## SrZrO3 perovskite, (111) film at 0% biaxial strain, space group Pnma, pseudocubic axes a ≤ b ≤ c, single domain at 0 K and fixed strain
DFT (PBEsol) results
remark: not checked against measurements
ΔD/(ε_0 ΔE) normal to the film between E = ±1 MV/cm: 38.8
out-of-plane induced polarization at 1 MV/cm: 3.35 μC/cm2
dielectric energy storage density under a field of 1 MV/cm perpendicular to the film: 1.67 J/cm³

## Al(111)/w-Al0.67Sc0.33N(0001)/Al(111) capacitor in short circuit, 8 cation planes thick, ordered alloy with zigzag chains of the rarer cation, fcc Al strained to fit the film, abrupt single-domain model, with 1 N removed and 1 O added for each outermost cation at its top interface, polarized toward the top interface
PBEsol on r2SCAN+rVV10 geometries results
remark: not checked against measurements; an electrode reconstructed; carriers spilled into the film in r2SCAN+rVV10, so barriers and fields reflect a pinned band edge, not the interface
electric field in the film perpendicular to the interfaces (positive in the polarisation direction): -5.6 MV/cm

## NaTaO3 perovskite, sp. gr. Pnma, zero external stress
r2SCAN+rVV10 results
remark: not checked against measurements
proportion of the valence band edge derived from oxygen states: 0.98
Ta weight at the conduction band minimum (CBM): 0.95
O weight at the conduction band minimum (CBM): 0.05

## gaseous CuF(dmap), name: (1-dimethylamino-2-propoxo)fluorocopper
binary-encounter-Bethe (BEB) theory on Hartree-Fock orbitals with an ωB97M-V threshold results
remark: not checked against measurements; Hartree-Fock's electronic state may differ from DFT's
Maxwellian-averaged ionization rate coefficient at an electron temperature of 2 eV: 2.8e-16 m³/s
Maxwellian-averaged ionization rate coefficient at an electron temperature of 3 eV: 2.4e-15 m³/s
Maxwellian-averaged ionization rate coefficient at an electron temperature of 5 eV: 1.7e-14 m³/s
Maxwellian-averaged ionization rate coefficient at an electron temperature of 10 eV: 1e-13 m³/s

## amorphous InGaZnO4 (a-InGaZnO4), O atom (bonded to 2 In and 1 Ga at 1.85 to 2.14 Å) (the higher in coupling of 2 such), quenched sample no. 4, free of defects
r2SCAN with semicore states results
remark: such values missed their lab check; a learned potential made the glass
¹⁷O NMR quadrupolar coupling parameter C_Q: 5.43 MHz

## dehydrated a-SiO2 surface carrying free OH groups (1.4 per nm²) alongside strained, exposed Si atoms, O atom (in CH3O; bonded to C, and to Si of the surface) of reacted SiPh(OMe)3 (split into C8H11O2Si (on O) and CH3O (on Si)), 0.69 nm⁻² coverage
r2SCAN+rVV10 results
remark: one small patch, and a learned potential made the glass; the surface is metastable, as it has a lower form; other products may be lower
O–C bond length: 1.43 Å
length of the O-Si bond to the substrate: 1.61 Å
perpendicular height above the outermost heavy atom of the adsorbate-free substrate: 0.2 Å

## a-In–Ga–Zn–O with cation ratio In:Ga:Zn = 3:1:2, In atom (bonded to 6 O; 2.89 Å from the defect) at interstitial H (charge -1; as a hydroxyl; nearest metals Zn at 2.5 Å, Ga at 2.9 Å, In at 2.9 Å, Ga at 2.9 Å and In at 3.0 Å)
r2SCAN meta-GGA results
remark: such values missed their lab check, which had only other elements; a learned potential made the glass; it may ionize in a larger cell; metals trap two of the electrons, and in HSE06 such forms are almost never as stable as charge +1
C_Q (e²qQ/h) of ¹¹⁵In: -115 MHz
asymmetry parameter η of the electric field gradient tensor: 0.80

## HfHNCl on the Hf/N-terminated (100) surface of HfN
rev-vdW-DF2 results
q_Bader(ads): -0.92 e
adsorption-induced work function change at a coverage of one adsorbate per 1.03 nm²: 0.55 eV
highest unscaled harmonic adsorbate frequency ω_max: 1333 1/cm

## Rh self-diffusion along the coincidence interface of Rh(111) with Ta-terminated WC-type TaN(0001), 16:13 coincidence cell, rotation angle 13.9°, TaN strained by 1.5% and 1.5%
DFT (PBEsol) results
remark: the same calculation in r2SCAN missed its lab check; an idealized interface
Q ∥ [-101] (incl. any defect formation): 2.99 eV
Q ∥ [1-21] (incl. any defect formation): 2.99 eV
minimum activation energy over directions, referenced to bulk diffusion: -1.09 eV

## SiCl4 adsorbed on bare RuAl(110), coverage 1.00 per nm², reacted: split into SiCl2 (on Ru) and 2 × Cl (on Al and Ru), 2 Si-Cl bonds opened
rev-vdW-DF2 results
remark: the same calculation in r2SCAN+rVV10 missed its lab check; other products may be lower
reactive adsorption energy from the gas (negative if exothermic): -3.05 eV

## monoclinic HfO2(-111) hydroxylated to 2.3 bridged and 2.3 terminal OH groups/nm², N atom (in C9H24HfN3O3; bonded to 2 C and Hf) of the adsorbed product of the step O-Hf(NEtMe)3* + O3 → O-Hf(NEtMe)2(NMeCHMe-OOOH)* (earlier: Hf(NEtMe)4 binds at O-H and loses NEtMe as HNEtMe), 0.76 nm⁻² coverage
r2SCAN ΔSCF on r2SCAN+rVV10 geometries results
remark: its lab check passed, but had no case like this; the product may have lower forms
N 1s core-level binding energy (CLBE, from the surface's pre-adsorption vacuum level, aligned to one measured peak): 402.66 eV

## an isolated pair of neutral Al and Cs atoms, lowest electronic state found, head-on collision, by centre-of-mass energy
scalar-relativistic LDA results
remark: not checked against measurements
distance of closest approach r_0 at E = 1 eV: 2.303 Å
distance of closest approach r_0 at E = 3 eV: 2.078 Å
distance of closest approach r_0 at E = 10 eV: 1.758 Å
distance of closest approach r_0 at E = 30 eV: 1.446 Å
distance of closest approach r_0 at E = 100 eV: 1.089 Å
distance of closest approach r_0 at E = 300 eV: 0.801 Å

## binding of H2PO2⁻ to [TaO(OH)3(H2O)2] in water with uptake of one H⁺ to form [Ta(H2PO2)(OH)4(H2O)] and H2O, ligand, in any protonation state: hypophosphite
LC-ωPBE-D3(BJ)/SMD//B3LYP-D4 with no outer waters and a literature proton hydration energy results
remark: not checked against measurements, and ωB97M-V/SMD's mean absolute error on binding constants is 8.1 log units
logarithm of the equilibrium constant (log_10 K) at 25 °C: 13.3

## ferroelectric LiNbO3, B at the O position (B(O))
HSE06 hybrid DFT results
remark: an unsure finite-size correction; the host's gap is unsure
trap level E_t − E_v (5+/3+): 4.08 eV
trap depth E_c − E_t (5+/3+): 1.15 eV

## two-atom system of uncharged Se and Re in free space, lowest-energy electronic solution found, vs. two non-interacting atoms
scalar-relativistic ωB97M-V results
remark: not checked against measurements; lacks spin-orbit coupling, which matters here
two-body interaction energy at 1 Å separation: 200.0 eV
two-body interaction energy at 1.1 Å separation: 126.8 eV
two-body interaction energy at 1.2 Å separation: 80.84 eV
two-body interaction energy at 1.3 Å separation: 50.94 eV
two-body interaction energy at 1.4 Å separation: 31.13 eV
two-body interaction energy at 1.5 Å separation: 18.32 eV

## the gas-phase reaction In(iPr)3 → In(iPr)2 + iPr
a collision-limit estimate on ωB97M(2)//PBE0-D3(BJ) results
remark: not checked against measurements
log10 of the upper-bound first-order rate constant (s⁻¹) in the high-pressure limit at 200 °C: -5.2
log10 of the upper-bound first-order rate constant (s⁻¹) in the high-pressure limit at 300 °C: -0.9
log10 of the upper-bound first-order rate constant (s⁻¹) in the high-pressure limit at 400 °C: 2.2

## the gas-phase ion-pair formation e⁻ + SnMe3(NH2) → SnMe3⁺ + NH2⁻ + e⁻
ωB97M-V//ωB97X-D3(BJ) results
remark: not checked against measurements
reaction threshold energy from thermochemistry at 0 K: 8.94 eV

## monoclinic HfZrO4 (Pc), Ag at the Hf position (Ag(Hf)), -3 charge state, polar o-phase, Hf and Zr ordered on alternate (001) planes
r2SCAN meta-GGA results
remark: such values missed their lab check
initial-state O 1s BE shift vs. pristine bulk (one atom, 2.6 Å from defect center): -0.80 eV
initial-state O 1s BE shift vs. pristine bulk (one atom, 3.2 Å from defect center): -0.39 eV
initial-state O 1s BE shift vs. pristine bulk (one atom, 3.6 Å from defect center): -0.47 eV

## H-covered Si(001)-2×1, band of the scissor of BH2 bonded to two Ge (one mode per cell) at the reacting site after the step BH3(g) + H* → BH2* + H2(g) (at a surface Ge atom next to Ge), 2.4 nm² cell
DFT (PBEsol) results
remark: not checked against measurements; the product may have lower forms; rough, from few k-points
absolute IR intensity A per cell (E ∥ surface, both directions summed): 33 km/mol

## phosphosilicate glass with one P to eight Si (modelled as Si32P4O74), reaction Si-O + HBr → Si-Br + H-O of one molecule with one Si-O bond, at one 1.63 Å bond picked for a low transition state, with the attacked Si bonded to 4 O, and the leaving O to 2 Si at an angle of 127° to the bond
r2SCAN on r2SCAN+rVV10 geometries results
remark: not checked against measurements; the glass is a bond-switching model
insertion energy of the intact molecule from the gas phase to a site beside the bond in the empty glass: -0.02 eV

## WN (Pm-3m), interstitial Si
r2SCAN meta-GGA results
remark: not checked against measurements
E_sol(Si) vs. bulk Si: -0.62 eV

## In-Zn-O in the amorphous phase (In:Zn at. ratio 1:1), O atom (neighbours Zn at 1.90 Å (which has 4 O), Zn at 2.04 Å (4 O), In at 2.11 Å (6 O), In at 2.21 Å (6 O)), quenched sample no. 1, free of defects
r2SCAN ΔSCF results
remark: not checked against measurements; a learned potential made the glass
oxygen 1s core-level binding energy minus its mean value in the film without defects: -0.01 eV

## a-In–Ga–Zn–O with cation ratio In:Ga:Zn = 1:1:4, Zn atom (bonded to 4 O; 3.26 Å from the defect) at an O vacancy (charge +2; the missing O was bonded to 1 In, 1 Ga and 1 Zn; nearest metals Ga at 1.9 Å, In at 2.1 Å, Zn at 2.3 Å, Zn at 3.2 Å and Zn at 3.3 Å)
r2SCAN meta-GGA results
remark: not checked against measurements; a learned potential made the glass; includes a lasting rearrangement of the glass; without the cell's charged background, about 0.2 eV higher per unit of positive charge; with the core hole its sign may differ
Zn 1s XPS binding energy shift (initial-state approximation) referenced to the mean of all Zn sites in the defect-free film: -0.02 eV
initial-state ΔBE(Zn 1s) vs. the same atom without the defect: -0.06 eV

## bare Cu(111) surface, reaction AlMe2(OiPr) → C5H12AlO* + H* (by C-H scission; AlMe2(OiPr) = isopropoxodimethylaluminium), 10 Pa gas pressure, 0.88 nm² cell
transition-state theory on optB88-vdW//r2SCAN+rVV10 results
remark: r2SCAN+rVV10 missed its lab check on sticking probabilities
Arrhenius activation energy E_a with the adsorbed state as initial state, T = 250 °C: 0.71 eV
log10 of the rate constant from the adsorbed state in s⁻¹ at 250 °C: 6.0
log10 of the reverse rate constant in s⁻¹ at 250 °C: 10.6
log10 of the reaction probability at 250 °C: -0.6

## reaction Sc(acac)3(g) + 6 AlH3(N(CH3)3)(g) → Al3Sc(s) + 3 AlH2(acac)(g) + 6 N(CH3)3(g) + 6 H2(g), acac: acetylacetonate
ωB97M(2) with measured sublimation enthalpies and rev-vdW-DF2's formation energy of the solid results
remark: the same calculation in ωB97M-V missed its lab check
ΔH_298K for the reaction: 1.58 eV

## SiH2CH3 on the Si-terminated (021) facet of TiSi2 in the C49 structure (axis convention a < c < b)
rev-vdW-DF2 results
q_Bader(ads): -0.04 e
adsorption-induced work function change at a coverage of one adsorbate per 1.36 nm²: -0.40 eV
highest unscaled harmonic adsorbate frequency ω_max: 3027 1/cm

## third transition state in the aqueous cleavage of the Ge-O bond of Ge(OH)F2-OGe(OH)3 (a cluster model of GeO2) by acid hydrolysis with H3O⁺, 3 further explicit waters, etchant at 1 mol/L, associative path; at this point: H transfer
B3LYP-D4/C-PCM results
internuclear distance of the scissile Ge–O bond to the leaving group: 1.915 Å
imaginary frequency magnitude: 434 1/cm

## gas-phase dissociation AlMe2(NiPr2)⁻ → AlMe(NiPr2)⁻ + CH3
ωB97M-V//ωB97X-D3(BJ) results
remark: not checked against measurements; the ion is at best metastable
fragmentation energy at 0 K: 2.30 eV

## gas-phase dissociative ionization e⁻ + VO(OMe)3 → V(OMe)3⁺ + O + 2 e⁻
ωB97M-V//ωB97X-D3(BJ) results
remark: not checked against measurements
reaction threshold energy from thermochemistry at 0 K: 12.55 eV

## β-Ga2O3 (C2/m), N on O's site next to interstitial H, charge 0, at a 3-fold site of O, Cs symmetry, local vibrational mode: the 2nd highest of 3, a bend or wag of H across its bond to N
RPBE at r2SCAN's lattice results
ν_harm: 1204 1/cm

## CH3O adlayer on the Al-terminated Al3Ta (110) facet, cell cross-section 1.4 nm^2
optB88-vdW//rev-vdW-DF2 results
remark: not checked against measurements; the surface itself rearranges; lies above a mixture of thinner and denser layers in rev-vdW-DF2
average formation energy per adsorbate at a coverage of 12.2 nm⁻², relative to gas-phase CH4, H2O and H2: -0.08 eV

## single Al atom on freestanding graphene with a four-atom vacancy (one C atom and its three neighbours missing)
rev-vdW-DF2 on r2SCAN+rVV10 geometries results
remark: not checked against measurements; leaving the opening costs more
penetration barrier through the sheet from the landing site: 0.86 eV